1. SnC2N2Se2 in P-1: MS1 calculated E$_g$ (direct) 2.410 eV
2. CaAuGa$_6$ in P4/mmm, at a pressure of 5 GPa: r2SCAN atomic volume 18.2 Å3/atom
3. TiMnTe8 in P422: PBEsol ΔH$_f$ -0.19 eV atom⁻¹
4. ordered MoZrS$_{2.5}$Te$_{1.5}$ in P3m1: SOGGA (remark: doubtful: it includes the strain energy of another functional's geometry) ΔH$_f$ -0.86 eV atom⁻¹
5. Zn2Al2S2Se3 in P-3m1: rev-vdW-DF2 average electron effective mass 0.28 m₀
6. BAl$_6$P$_2$As$_5$ in Imm2, -0.5% (001) biaxial strain: r2SCAN calculated energy band gap 0.98 eV
7. YCd$_2$Al$_2$ in I4/mmm: HSE06 ΔH$_f$ -0.23 eV atom⁻¹
8. Ge$_3$As$_2$Sb in C2/m, -1.5% (001) biaxial strain: mBJ calculated energy band gap 0.48 eV
9. GaAl$_5$As$_6$ in Pmm2: PBEsol longest Al–neighbour distance in the first coordination sphere 2.461 Å
10. FeCoPt in Pnma: r2SCAN magnetization M 1.73 μB/atom
11. TiV$_4$Cr in F$\bar{4}$3m: PET-OMat-S (machine-learned potential) lowest optical phonon frequency at Γ (imaginary shown as negative) 157.1 cm⁻¹
12. CuPt-ordered GaP$_{0.5}$As$_{0.5}$, at a pressure of 2 GPa: r2SCAN (remark: doubtful) average electron effective mass 0.16 m₀